Calculated properties

At the HSE level, Ca on Al's site next to Hf on Al's site in α-Al2O3 [R-3c] (charge +1, spin 1/2, about C1 symmetry, nucleus: O with 3 Al at 1.86 to 1.94 Å, 1 O at 2.12 Å and 1 Ca at 2.13 Å, 2.12 Å from the atom with the most spin) shows a PAW-sphere p spin population of the atom of 0.376 electrons.
According to HSE, F on O's site next to Ge on Zr's site in monoclinic ZrO2 [P21/c] (charge 0, spin 1/2, on the O site with 3 Zr at a mean 2.09 Å, about C1 symmetry, nucleus: O with 1 Ge at 1.92 Å and 2 Zr at 2.09 to 2.11 Å, 1.92 Å from the atom with the most spin) (remark: this charge is never the stable one) has a PAW-sphere p spin population of the atom of 0.064 electrons.
According to HSE, Lu on Hf's site next to S on O's site in monoclinic HfO2 [P21/c] (charge 0, spin 1/2, on the O site with 3 Hf at a mean 2.08 Å, about C1 symmetry, nucleus: O with 2 Hf at 2.02 to 2.08 Å and 1 Lu at 2.17 Å, 3.06 Å from the atom with the most spin) (remark: this charge is never the stable one) has a PAW-sphere p spin population of the atom of 0.014 electrons.